Calculated properties

r2SCAN-D4//ωB97X-D3(BJ) gives dissociative electron capture by Mn(CF₃)(CO)₄ in the gas phase giving Mn(CO)₄ + CF₃⁻ (remark: not checked against measurements; a ground state's spin is unsure) an E_th (thermochemical, 0 K) of 1.09 eV. r2SCAN-D4//ωB97X-D3(BJ) predicts that the gas-phase dissociative ionization e⁻ + TaO(OH)(OtBu)2 → Ta(OH)(OtBu)2⁺ + O + 2 e⁻ (remark: not checked against measurements) has an E_th (thermochemical, 0 K) of 13.61 eV. ωB97M-V//ωB97X-D3(BJ) predicts that the gas-phase dissociative electron attachment e⁻ + TeMe(NiPr2) → TeMe⁻ + NiPr2 (remark: not checked against measurements) has an E_th (thermochemical, 0 K) of 0.04 eV. r2SCAN-D4//ωB97X-D3(BJ) predicts that the gas-phase dissociative ionization e⁻ + MnCp(CO)(CNMe) → MnCp(CO)⁺ + CNMe + 2 e⁻ (CNMe: methyl isocyanide) (remark: not checked against measurements; a ground state's spin is unsure) has an E_th (thermochemical, 0 K) of 8.11 eV. CCSD(T)//ωB97X-D3(BJ) gives the gas-phase ion-pair formation e⁻ + Sc(SiMe3)Cl2 → ScCl2⁻ + SiMe3⁺ + e⁻ (remark: not checked against measurements; spin-contaminated) an E_th (thermochemical, 0 K) of 7.13 eV. CCSD(T)//ωB97X-D3(BJ) gives the gas-phase ion-pair formation e⁻ + Rh(NMe2)2 → Rh(NMe2)⁻ + NMe2⁺ (rearranged) + e⁻ (remark: not checked against measurements) an E_th (thermochemical, 0 K) of 7.90 eV. ωB97M-V//ωB97X-D3(BJ) predicts that dissociative electron attachment to gas-phase SeH(NiPr₂) producing SeH⁻ and NiPr₂ (remark: not checked against measurements) has an E_th (thermochemical, 0 K) of -0.18 eV. r2SCAN-D4//ωB97X-D3(BJ) gives the gas-phase dissociative electron attachment e⁻ + AlCl2(iPr-amd) → AlCl2 + iPr-amd⁻ (iPr-amd: N,N'-diisopropylacetamidinato) (remark: not checked against measurements) an E_th (thermochemical, 0 K) of 3.40 eV. CCSD(T)//ωB97X-D3(BJ) predicts that the TaCl₄(AsH₃)⁺ + Cl + 2e⁻ channel in electron ionization of gaseous TaCl₅(AsH₃) (remark: not checked against measurements) has an E_th (thermochemical, 0 K) of 10.47 eV. CCSD(T)//ωB97X-D3(BJ) gives the ReO₂F₂⁺ + F + 2e⁻ channel in electron ionization of gaseous ReO₂F₃ (remark: not checked against measurements; some of this molecule's thresholds have a large triples correction) an E_th (thermochemical, 0 K) of 13.39 eV. CCSD(T)//ωB97X-D3(BJ) gives the gas-phase ion-pair formation e⁻ + ZrCl4(OH2) → ZrCl4⁻ + H2O⁺ + e⁻ (remark: not checked against measurements) an E_th (thermochemical, 0 K) of 11.59 eV. B2GP-PLYP-D3(BJ)//ωB97X-D3(BJ) gives the gas-phase ion-pair formation e⁻ + AsH2(hmds) → AsH2⁻ + hmds⁺ (rearranged) + e⁻ (hmds: bis(trimethylsilyl)amido) (remark: not checked against measurements) an E_th (thermochemical, 0 K) of 7.41 eV. B2GP-PLYP-D3(BJ)//ωB97X-D3(BJ) predicts that the gas-phase dissociative ionization e⁻ + SeMe(OtBu) → SeMe⁺ + OtBu + 2 e⁻ (remark: not checked against measurements) has an E_th (thermochemical, 0 K) of 11.13 eV. CCSD(T)//ωB97X-D3(BJ) gives the gas-phase dissociative electron attachment e⁻ + Mg(NEt2)(OH) → Mg(OH) + NEt2⁻ (remark: not checked against measurements) an E_th (thermochemical, 0 K) of 2.36 eV. PBE0-D3(BJ)//ωB97X-D3(BJ) predicts that the gas-phase dissociative electron attachment e⁻ + Fe(CO)4(NCMe) → Fe(CO)3(NCMe)⁻ (rearranged) + CO (NCMe: acetonitrile) (remark: not checked against measurements; the double hybrid and the other functionals disagree) has an E_th (thermochemical, 0 K) of -0.53 eV. PBE0-D3(BJ)//ωB97X-D3(BJ) gives the gas-phase electron-impact dissociative ionization Cr(CO)₄(PH₃) + e⁻ → PH₃⁺ + Cr(CO)₄ + 2e⁻ (remark: not checked against measurements) an E_th (thermochemical, 0 K) of 11.18 eV. B2GP-PLYP-D3(BJ)//ωB97X-D3(BJ) gives the gas-phase dissociative electron attachment e⁻ + RhCp(CO)(thf) → RhCp(thf)⁻ (as loosely held pieces) + CO (thf: tetrahydrofuran) (remark: not checked against measurements; a ground state's spin is unsure) an E_th (thermochemical, 0 K) of 2.50 eV. r2SCAN-D4//ωB97X-D3(BJ) predicts that dissociative electron capture by TeCl(NiPr₂) in the gas phase giving TeCl + NiPr₂⁻ (remark: not checked against measurements) has an E_th (thermochemical, 0 K) of 1.15 eV. CCSD(T)//ωB97X-D3(BJ) predicts that the reaction C₂F₅CH₂OH(g) + e⁻ → CF₃CF₂CHOH⁺(g) + H⁻(g) + e⁻ (parent molecule: 2,2,3,3,3-pentafluoro-1-propanol) (remark: not checked against measurements) has an E_th (thermochemical, 0 K) of 11.49 eV. B2GP-PLYP-D3(BJ)//ωB97X-D3(BJ) predicts that the gas-phase dissociative electron attachment e⁻ + AsCl2(OiPr) → AsCl(OiPr)⁻ + Cl (remark: not checked against measurements) has an E_th (thermochemical, 0 K) of 2.07 eV. CCSD(T)//ωB97X-D3(BJ) gives the gas-phase dissociative ionization e⁻ + Ni(CO)2(NCMe) → Ni(CO)2⁺ + MeCN + 2 e⁻ (NCMe: acetonitrile) (remark: not checked against measurements; a large triples correction) an E_th (thermochemical, 0 K) of 8.98 eV. ωB97M-V//ωB97X-D3(BJ) predicts that the gas-phase dissociative electron attachment e⁻ + MoO2H(iPr-amd) → MoO2H + iPr-amd⁻ (iPr-amd: N,N'-diisopropylacetamidinato) (remark: not checked against measurements) has an E_th (thermochemical, 0 K) of 2.70 eV. B2GP-PLYP-D3(BJ)//ωB97X-D3(BJ) predicts that the gas-phase ion-pair formation e⁻ + Mn(SiH3)(CO)4 → Mn(CO)4⁺ + SiH3⁻ + e⁻ (remark: not checked against measurements; a ground state's spin is unsure) has an E_th (thermochemical, 0 K) of 9.53 eV. r2SCAN-D4//ωB97X-D3(BJ) gives the gas-phase dissociative electron attachment e⁻ + CrCp(OH) → CrCp + OH⁻ (remark: not checked against measurements) an E_th (thermochemical, 0 K) of 2.88 eV.